{"formula": "glassy InGaZnO₄", "case": "Ga atom (bonded to 4 O; 3.48 Å from the defect) at interstitial H (charge -1; as H on metal; nearest metals Ga at 1.5 Å, Zn at 2.3 Å, Ga at 2.5 Å, Ga at 2.9 Å and Zn at 3.0 Å)", "xc": "r2SCAN meta-GGA", "remark": "such values missed their lab check; a learned potential made the glass; the structure isn't a minimum in HSE06; usually not the lowest form at this charge", "nuclear quadrupole coupling constant C_Q of ⁷¹Ga [MHz]": -12.0, "asymmetry ηQ of the quadrupole coupling tensor": 0.55}
{"formula": "bcc W(110)/F/bcc W(110) junction with 12.3 F atoms per nm²", "case": "listed from the bottom up, close-packed rows parallel", "xc": "r2SCAN meta-GGA", "remark": "an idealized interface", "average net charge of the interlayer's fluorine atoms from Bader partitioning [e]": -0.75, "shortest F–W interatomic distance [Å]": 2.12}
{"formula": "HNMe2 adsorbed on Ge(100)-(2×1), with one OH and one H on each dimer, and every OH on the same side of the row", "case": "coverage 0.78 per nm², intact", "xc": "r²SCAN+rVV10", "shortest H-bond distance r(H···N), surface O-H donor [Å]": 1.64, "largest Δr(C–H) upon adsorption [Å]": -0.013}
{"formula": "gas-phase electron-impact dissociative ionization MnOBr + e⁻ → O⁺ + MnBr + 2e⁻", "xc": "r²SCAN-D4//ωB97X-D3(BJ)", "remark": "not checked against measurements", "0 K thermochemical limit for the reaction [eV]": 17.94}
{"formula": "Si substituting for Hf at the 180° domain wall on (010) in ferroelectric orthorhombic (Pca2_1) HfO₂", "case": "with the tetragonal pattern kept and the polar layers in register, charge 0, defect at (0, 0, 0) of the non-polar parent's cell, one defect per 53 Å² of wall, wall moving with oxygen staying in its cation tetrahedron", "xc": "r²SCAN on r²SCAN+rVV10 geometries", "remark": "not checked against measurements", "Eb of the pristine domain wall (same wall area) [eV]": 0.282}
{"formula": "reaction Ru(CH3)Cp(CO)2(g) + 6 (CH3)2NNH2(g) → Ru(s) + 6 CH3NCH2(g) + 6 HCN(g) + 2 CO(g) + 10 H2(g)", "xc": "r²SCAN+rVV10//rev-vdW-DF2", "remark": "this method missed its lab check, putting depositions too far uphill", "reaction energy (electronic) [eV]": 14.29, "thermodynamic driving force as ΔG of reaction at 200 °C, each gas at 1 bar [eV]": -0.43, "thermodynamic driving force as ΔG of reaction at 300 °C, each gas at 1 bar [eV]": -2.87, "thermodynamic driving force as ΔG of reaction at 400 °C, each gas at 1 bar [eV]": -5.34}
{"formula": "alpha-quartz silica", "sg": "P3₂21", "case": "point defect Ir_{Si}, charge -3, spin 1, about C1 symmetry, nucleus: O with 1 Si at 1.56 Å and 1 Ir at 2.18 Å, 2.18 Å from the atom with the most spin", "xc": "HSE06 hybrid DFT", "remark": "the ground state is unsure", "p-projected spin magnetization within the atom's PAW sphere [electrons]": 0.114}
{"formula": "clean C54-TiSi₂(001) surface", "case": "reaction MoO2Cl2 → MoO2Cl* + Cl* at a full inhibitor layer of acetylacetone (enol) (bound by Hacac → C5H7O2* + H*; 2.6 per nm²), 1.57 nm² cell", "xc": "rev-vdW-DF2//r²SCAN+rVV10", "remark": "not checked against measurements; other bonds change too; the inhibitors move aside, over an unknown barrier; the slab has a lower form", "final-state energy with products adsorbed, relative to reactants at infinite separation [eV]": -1.59}
{"formula": "an isolated pair of neutral Zr and Cd atoms", "case": "lowest electronic state found, relative to the separate atoms", "xc": "scalar-relativistic CCSD(T)", "remark": "not checked against measurements", "interaction energy at a separation of 1.6 Å [eV]": 20.65, "interaction energy at a separation of 1.8 Å [eV]": 10.10, "interaction energy at a separation of 2 Å [eV]": 4.896, "interaction energy at a separation of 2.2 Å [eV]": 2.260, "interaction energy at a separation of 2.4 Å [eV]": 0.965, "interaction energy at a separation of 2.6 Å [eV]": 0.388}
{"formula": "gas-phase electron-impact dissociative ionization MoClBr₄ + e⁻ → Br⁺ + MoClBr₃ + 2e⁻", "xc": "CCSD(T)//ωB97X-D3(BJ)", "remark": "not checked against measurements; some of this molecule's thresholds have a large triples correction", "0 K thermochemical limit for the reaction [eV]": 12.93}
{"formula": "wurtzite cadmium selenide", "sg": "P6₃mc", "case": "point defect As_{Cd}", "xc": "DD-RSH-CAM", "remark": "spin-orbit coupling matters here, and is left out; a charge may not be stable", "ε(3+/2+) − Ev [eV]": 0.18, "Ec − ε(3+/2+) [eV]": 1.92, "ε(2+/+) − Ev [eV]": 0.41, "Ec − ε(2+/+) [eV]": 1.70}
{"formula": "2H-WSe2 (P63/mmc) with V on 2% of the W sites (3.2×10²⁰ cm⁻³)", "case": "bulk layered crystal, periodic array of neutral dopants, at the undoped r2SCAN+rVV10 lattice, no spin-orbit coupling", "xc": "r²SCAN on r²SCAN+rVV10 geometries", "remark": "the same calculation in HSE06 missed its lab check", "calculated bandgap shift upon doping, measured between the host-like band edges [eV]": -0.032}
{"formula": "monoclinic HfO2", "sg": "P21/c", "case": "Mg on Hf's site next to a vacancy of O, charge +1, spin 1/2, on the O site with 3 Hf at a mean 2.08 Å, about C1 symmetry, nucleus: Hf with 7 O at 2.04 to 2.28 Å, 2.28 Å from the atom with the most spin", "xc": "PBEsol on HSE06 geometries", "remark": "this charge is never the stable one", "∫(ρ↑ − ρ↓) dV over the atom's Voronoi cell [electrons]": -0.008}
{"formula": "Cu (111), bare", "case": "RuO4 adsorbed on a full inhibitor layer of ethanol (bound by EtOH → C2H5O* + ½ H2; 4.7 per nm²), less one molecule per cell,, 1.48 nm² cell", "xc": "optB88-vdW//r²SCAN+rVV10", "remark": "not checked against measurements; the inhibitors move aside, over an unknown barrier", "energy change on adsorption of the intact molecule (negative if bound) [eV]": -2.98}
{"formula": "amorphous C₉₆H₅₄ (a-C:H, [H] = 36 at.%)", "case": "reaction C=C + H2O → C(OH)-CH of one molecule with one C=C bond, at one 1.35 Å bond picked for a low transition state, with the attacked C bonded to 3 C, and the double bond's other C to 3 C at angles of 109° and 115° to the bond", "xc": "r²SCAN on r²SCAN+rVV10 geometries", "remark": "barely checked against measurements; the glass is a bond-switching model; probably about 0.2 eV too low, to judge by coupled cluster on molecules", "TS energy (relative to the isolated molecule and bare glass) [eV]": 1.88, "barrier to reaction from the molecule's energetically most favourable state beside the bond [eV]": 1.89}
{"formula": "pristine (1̄11) facet of monoclinic-phase ZrO₂", "case": "ordered monolayer of the sulfonic acid C12H26O3S (R-SO3H → RSO3* + H*, R = dodecyl, H* on a surface anion), 2.25 molecules per nm², 1 per cell", "xc": "r²SCAN+rVV10 on rev-vdW-DF2 geometries", "remark": "this kind of calculation missed its lab check; such changes were mostly too negative", "change in work function after coating, taken as the vacuum-level step with band bending neglected [eV]": -1.06}